Simulation summary

GGA-PBEsol gives W replacing Si at the coincidence heterointerface of the tetragonal polymorph of WSi2, (110) face, and the N-terminated (111) face of TiN (one antisite atom per 0.71 nm², 4:9 coincidence of surface cells, 0.2° rotation, TiN strained by 1.2% and 0.4%) (remark: the same calculation in r2SCAN missed its lab check; an idealized interface, with no sites tried inside the TiN) a Rice–Wang cohesion change ΔW_sep per antisite atom on the TiN fracture surface (negative means embrittling, positive means strengthening) of 0.64 eV.
B2GP-PLYP-D3(BJ)//ωB97X-D3(BJ) gives the gas-phase dissociation HNEt2 → CH3CH2NHCH2CH2 + H (parent molecule: diethylamine) (remark: not checked against measurements) a BDE(0 K) of 4.22 eV.
ωB97X-D3(BJ) gives gaseous B(CF3)Cl2⁻ (doublet, anion of: dichloro(trifluoromethyl)borane) a ZPE of 0.526 eV, a smallest harmonic wavenumber of 53 cm^-1 and a largest harmonic wavenumber of 1261 cm^-1.
RPBE predicts that an isolated Mo adatom on Co(0001) with 25% Zr in the top layer (remark: not checked against measurements; a lower route may have been missed; functionals disagree on its spin; the added element's arrangement is assumed) has a minimum activation energy for surface diffusion by hopping of 1.060 eV.
PBEsol + Boltzmann transport with a constant mean free path predicts that D019 La3Al (r2SCAN lattice parameters and atomic positions) (remark: not checked against measurements) has a Δρ_⊥/ρ_0 (orbital, averaged over three axes, Bλ = 100 T·nm) of 3.2 %, a Δρ_⊥/ρ_0 (orbital, averaged over three axes, Bλ = 1000 T·nm) of 53 %, a relative resistivity change from orbital motion in a longitudinal magnetic field, averaged over three axes at Bℓ = 100 T nm of 1.4 % and a relative resistivity change from orbital motion in a longitudinal magnetic field, averaged over three axes at Bℓ = 1000 T nm of 19 %.
harmonic transition-state theory on rev-vdW-DF2 gives the reaction Al(CH3)2(Cp)* → Al(CH3)2* + (Cp)* on Al/Co-terminated CoAl(110) (remark: this method missed its lab check on barriers; a lower path, on which other bonds change too, may exist; further bonds break past the saddle) a lg(k_fwd/s⁻¹) at 200 °C of 11.0, a lg(k_fwd/s⁻¹) at 300 °C of 11.3, a lg(k_fwd/s⁻¹) at 400 °C of 11.5, a log10(k_rev/s⁻¹) at 300 °C, per site at unit coverages of 4.3 and a log10 of the reactive sticking coefficient at 300 °C of 0.0.
PBEsol (partly with r2SCAN force constants) + T-matrix and Boltzmann transport gives Cl on P's site in zinc-blende InP (space group F-43m) (charge +2, no free-carrier scattering, 1e20 defects/cm³) (remark: the same calculation in r2SCAN missed its lab check on dopants that give free carriers) a κ_L (300 K, defect mass perturbation only) of 50.9 W/mK.
HISS predicts that amorphous indium silicon zinc oxide with In:Si:Zn = 3:1:2 (remark: a learned potential made the glass; not checked against measurements; larger cells give narrower gaps) has a calculated energy gap including band-tail states of 3.42 eV.
PBE0-D3(BJ)//ωB97X-D3(BJ) predicts that gaseous OsS (name: osmium monosulfide) (remark: not checked against measurements) has a vertical ionization energy of 8.19 eV.
HSE predicts that a substitutional Mo atom (MoSi) in c-Si (charge 0, spin 1, about Td symmetry, nucleus: Si with 3 Si at 2.35 Å and 1 Mo at 2.45 Å, 2.45 Å from the atom with the most spin, mean of 4 alike) has a Voronoi spin population of the atom of -0.005 electrons, an atomic s spin population ρ_s (PAW sphere) of -0.009 electrons, a local p-channel spin population (PAW-sphere projection) of -0.031 electrons and a d-orbital spin population in the atom's PAW sphere of 0.010 electrons.
ωB97M-V//r2SCAN+rVV10 predicts that the reaction H* + H* → H2(g) (recombinative desorption) at a threefold atom at the trench's edge and the dimer atom that it bears (Ga-H and As-H) on β2 phase of the otherwise clean GaAs(001)-(2×4) surface (surface cell area 2.55 nm²) (remark: not checked against measurements) has a ΔE_rxn (separated products) of 0.43 eV, a reaction energy to the adsorbed products, before desorption of 0.32 eV and an energy needed to release the adsorbed product into the gas phase of 0.11 eV.
transition-state theory on r2SCAN+rVV10 gives the reaction Ru(tmm)(CO)3 → Ru(tmm)(CO)2* + CO (Ru(tmm)(CO)3 = tricarbonyl(trimethylenemethane)ruthenium) at a full inhibitor layer of acetic acid (bound by AcOH + OH* → C2H3O2* + H2O; 5.6 per nm²), less one molecule per cell, on Cu2O(100) with 5.6×10¹⁴ cm⁻² bridging OH (copper native oxide model) (surface cell area 1.43 nm², p = 10 Pa) (remark: not checked against measurements; with estimated vibrations) a log10 of the prefactor of the reaction from the adsorbed state in s⁻¹ at 250 °C of 12.4 and a log k (base 10, k in s⁻¹) for the surface reaction from the adsorbed state at 250 °C of -8.4.
HSE predicts that N-decorated O vacancy near the interface of amorphous Al2O3 on amorphous InGa3Zn2O8 (0.8 Å from interface 2 on the amorphous InGa3Zn2O8 side) (remark: one site in one model; the glass itself may hold the carrier; this method missed its lab check) has a (+1/-1) charge transition level above the VBM of amorphous InGa3Zn2O8 of 2.36 eV.
r2SCAN+rVV10 gives Nb- and N-doped o-Hf0.5Zr0.5O2 (Pca2₁), Nb on 12.5% of cation sites and N on 6.25% of anion sites (fully relaxed, one Hf14Zr14Nb4O60N4 SQS, uniform switching through the tetragonal P4_2/nmc structure) (remark: not checked against measurements; the tetragonal structure is distorted) a polarisation switching barrier of 56.8 meV per formula unit, an energy offset of the reversed-polarization state from the starting state, without dopant migration of -1.8 meV per formula unit and a half the switched polarization along c of 54.4 μC/cm2.
r2SCAN-D4//ωB97X-D3(BJ) predicts that the gas-phase ion-pair formation e⁻ + Ru(CO)4(CNMe) → Ru(CO)4⁺ + CNMe⁻ (as loosely held pieces) + e⁻ (CNMe: methyl isocyanide) (remark: not checked against measurements) has a thermochemical threshold at 0 K of 9.56 eV.
LAK on r2SCAN geometries gives an In atom (bonded to 6 O; 3.42 Å from the defect) at interstitial H (charge -1; as H on metal; nearest metals Zn at 1.7 Å, Ga at 1.7 Å, Ga at 3.1 Å, In at 3.4 Å and In at 3.4 Å) in amorphous InGaZnO4 (remark: such values missed their lab check, which had only other elements; a learned potential made the glass; usually not the lowest form at this charge; includes a lasting rearrangement of the glass; the sign means little, as η is near 1) a ¹¹⁵In C_Q of -313 MHz.
r²SCAN predicts that O-site C paired with O-site C (CO–CO) in monoclinic ZrO2 (C1-symmetric defect at the 3-fold O site, q = +2) (remark: the structure may be metastable in r2SCAN) has a length of the defect's C-C bond of 1.248 Å and a net integrated spin magnetization of 0 Bohr magnetons.
scalar-relativistic r2SCAN gives an isolated neutral Sr–Tl atom pair (lowest of the calculated electronic states) an energy of the next electron configuration found above the lowest at 1.6 Å separation of 0.17 eV, an energy of the next electron configuration found above the lowest at 1.8 Å separation of 0.42 eV, an energy of the next electron configuration found above the lowest at 2 Å separation of 0.68 eV, an energy of the next electron configuration found above the lowest at 2.2 Å separation of 0.97 eV, an energy of the next electron configuration found above the lowest at 2.4 Å separation of 0.84 eV and an energy of the next electron configuration found above the lowest at 2.6 Å separation of 0.47 eV.
r2SCAN+rVV10//rev-vdW-DF2 gives the reaction AlH2(N(CH3)2)* → AlH2* + N(CH3)2* on Al-terminated RuAl(100) (remark: this method puts whole depositions too far uphill) a ΔE_rxn (species adsorbed separately) of 1.00 eV.
DD-PBE0 on HSE06 geometries predicts that the Zn vacancy paired with Zn-site Sn (VZn–SnZn) in zincite (ZnO) (charge +2, spin 1, about Cs symmetry, nucleus: Zn with 4 O at 1.94 to 2.02 Å, 2.02 Å from the atom with the most spin, mean of 2 alike) has a quadrupole coupling constant of ⁶⁷Zn of 18.5 MHz and a Voronoi spin population of the atom of 0.008 electrons.
r²SCAN gives an O vacancy with added H near the interface of amorphous Al2O3 on amorphous InGaZnO4 (0.6 Å into the amorphous Al2O3 from interface 1) (remark: one site in one model; a lower structure may be missing; the passivant doesn't stay bonded at the defect; its depth differs with its charge; not checked against measurements) a binding energy (positive if bound) relative to interstitial H 5.2 Å into the amorphous Al2O3, Fermi level at the VBM of amorphous InGaZnO4 of 0.19 eV, a binding energy versus interstitial H 5.2 Å into amorphous Al2O3, positive if bound, E_F at the center of the a-InGaZnO4 band gap of 0.19 eV and a H binding energy relative to interstitial H 5.2 Å into a-Al2O3, positive if bound, E_F at the CBM of a-InGaZnO4 of 0.19 eV.
r²SCAN gives Pb on C's site in 4H-SiC (space group P63mc) (4H polytype, hexagonal (h) C site, neutral) an on-site IFC of Pb (softest axis) of 26.1 eV/Å², an intermediate principal value of the onsite force-constant tensor Φ_ii of the lead atom of 27.2 eV/Å² and an on-site IFC of Pb (stiffest axis) of 27.2 eV/Å².
rev-vdW-DF2//r2SCAN+rVV10 predicts that the reaction 1/2 O2(g) → O(surface) on diamond(100) slab with O surface coverage of 4.0 atoms per square nanometre, built from the bare (2×1) surface with symmetric dimers (surface unit cell of 1.01 nm²) (remark: r2SCAN+rVV10 missed its lab check on metals; a rebuilt layer, which a real surface needn't reach; its electronic state is in doubt; r2SCAN+rVV10's magnetism here may be an artefact) has a mean differential reaction energy over the range from zero to this coverage of -2.86 eV and a mean differential reaction energy over the coverage step from 1.0 per nm² to this coverage of -3.08 eV.
r2SCAN-D4//ωB97X-D3(BJ) gives dissociative electron attachment to gas-phase TaH2F3 yielding TaH2F2⁻ + F (remark: not checked against measurements; a ground state's spin is unsure) a thermochemical threshold at 0 K of 5.34 eV.
transition-state theory on HSE06-D3(BJ)//r2SCAN+rVV10 predicts that trimethylaluminium adsorbed on a full inhibitor layer of bis(dimethylamino)dimethylsilane (bound by SiMe2(NMe2)2 + H* → SiC4H12N* + C2H7N; 2.1 per nm²) on non-crystalline SiO2 with 4.1 surface OH groups per square nanometer (1.45 nm² surface unit cell) (remark: not checked against measurements; one patch of a glass that a learned potential made; the slab has a lower form; with estimated vibrations) has an Arrhenius activation energy of molecular desorption at 250 °C of 1.18 eV, a base-10 logarithm of the rate constant for desorption of the intact molecule in s⁻¹ at 150 °C of 4.8, a base-10 logarithm of the rate constant for desorption of the intact molecule in s⁻¹ at 250 °C of 7.5 and a base-10 logarithm of the rate constant for desorption of the intact molecule in s⁻¹ at 350 °C of 9.3.
ωB97X-D3(BJ) gives gaseous NbH5⁻ (doublet, anion of: niobium pentahydride) a ZPE of 0.741 eV, a smallest harmonic wavenumber of 178 cm^-1 and a largest harmonic wavenumber of 1776 cm^-1.
HSE gives Ga-site Cd in free-standing GaS single layer a stable charge state at midgap Fermi level of -1 e, a stable charge state, max. of 1 e and a lowest thermodynamically stable charge state of -1 e.
PBEsol on rescaled r2SCAN geometries gives a free-standing (111) nanofilm (thickness 2.3 nm) of Al (space group Fm-3m) (10 ML thick) (remark: not checked against measurements) an excess energy with respect to bulk at 0 K of 0.084 eV atom⁻¹ and an excess energy per unit nominal surface area at 0 K of 0.96 J/m^2.
r²SCAN predicts that polar o-ZrO2 with 6.25% of the cations replaced by Y and 1.56% of the O sites left vacant as compensation ((111)-oriented film, ε = +1% (biaxial), one Zr30Y2O63 special quasirandom structure, monodomain, x1 along the long cell axis, x3 along P referenced to fluorite) (remark: not checked against measurements) has a piezoelectric stress constant e33 of -1.19 C/m², a piezoelectric stress constant e31 of -1.91 C/m², a piezoelectric stress constant e32 of -1.82 C/m², a piezoelectric stress constant e15 of -0.29 C/m² and a piezoelectric stress constant e24 of 0.72 C/m².
r2SCAN with HSE06 band edges gives Be-site Y (YBe) in wurtzite BeO (space group P63mc) (remark: less sure for a partly filled d or f shell; the host's gap may be too narrow; the carriers probably lie mostly on the host's atoms; this method missed its lab check) a (2-/-) defect level above the top of the valence band of 8.66 eV and a (2-/-) defect level below the bottom of the conduction band of 0.90 eV.
HSE gives interstitial Si in zinc-blende SiGe (space group F-43m) (an ordered alloy, charge +1, spin 1/2, about C1 symmetry, nucleus: Si with 5 Ge at 2.37 to 2.69 Å, 4.88 Å from the atom with the most spin) (remark: this charge is never the stable one; sensitive to the k-mesh; rough, as it's sensitive to the k-mesh; the isotropic part lacks core polarization) a ²⁹Si HFC A_xx (principal value of smallest magnitude) of -16.3 MHz, an intermediate-magnitude principal value of the ²⁹Si hyperfine tensor of -18.3 MHz and a ²⁹Si HF tensor principal value A_ii (largest in magnitude) of -27.8 MHz.
harmonic transition-state theory on optB88-vdW//rev-vdW-DF2 predicts that the reaction Ir(EtCp)(cod)* → Ir(cyclo[CCH2CH2CHCHCH2CH2CH])(EtCp)* + H* on Ir(111) (cod: 1,5-cyclooctadiene) (remark: the same calculation in rev-vdW-DF2 missed its lab check on barriers) has a lg(k_fwd/s⁻¹) at 200 °C of 8.9, a lg(k_fwd/s⁻¹) at 300 °C of 9.6, a lg(k_fwd/s⁻¹) at 400 °C of 10.1, a log10(k_rev/s⁻¹) at 300 °C, per site at unit coverages of -11.2 and a log10 of the reactive sticking coefficient at 300 °C of 0.0.